First-principles data

compound, symmetry, system, functional, remark, result
tetragonal (P42/nmc) Hf0.75Zr0.25O2 with Mg on 6.25% of the cation sites and compensating vacancies on 3.12% of the O sites, -, "stress-free, one quasi-random Hf23Zr7Mg2O62 cell", DFT (PBEsol), "not checked against measurements; the tetragonal cell is distorted, and is tetragonal only on average", average ion-clamped dielectric constant ε_∞ 5.08
ZnSe, F-43m, "in tension along [111], other stresses relaxed", r2SCAN meta-GGA, -, lateral strain in the [1-10] direction at 13.6% elongation -2.0 %; lateral strain in the [1-10] direction at 15% elongation -1.9 %; lateral strain in the [1-10] direction at 17.5% elongation -1.5 %
zinc-blende InP, F-43m, "C on P's site next to C on P's site, charge +2, atom: C with 1 C at 1.26 Å and 1 In at 2.32 Å, part of the defect", HSE06 ΔSCF on r2SCAN geometries, such values missed their lab check; one k-point can split like atoms by about 0.3 eV, C 1s core-level binding energy shift relative to substitutional C on the P site in charge state -1 2.32 eV
anatase TiO2, I41/amd, "N on O's site, net spin 1 μB at charge 0 and 0 μB at charge -1", DD-r2SCAN, one charge is never the lowest (negative U); such values missed their lab check, PL band width W(0 K) for electron capture by the 0 state 0.63 eV